Calculated properties

crystal, symmetry, system, functional, calculated band gap [eV], experiment
YSc2InN4, "I-4m2, no. 119", -, optB88-vdW, 0.82, -
ordered Ge0.125Si0.875, "Pmm2, no. 25", at 2 GPa, GFN1-xTB (tight binding), 0.28, -
ordered Sc0.5Ga0.5N, "P4/mmm, no. 123", +0.8% uniaxial deformation along [110], PBEsol, 0.00, -
Cd2InVO6, "C2/m, no. 12", -1% uniaxial deformation along [001], PBEsol, 1.16, -
wurtzite AlSb, -, -, PBE, 0.93, AlSb (F-43m): band gap = 1.6 eV (300 K)
Ga3PAs2, "Cm, no. 8", "chemically ordered, Cm", GW (G₀W₀@PBE), 1.67, -
ZnSiO3, "Cm, no. 8", -, HSE06, 2.76, -
MnNiF4, "Cmmm, no. 65", +2% isotropic strain within the (001) plane, PBEsol, 0.49, -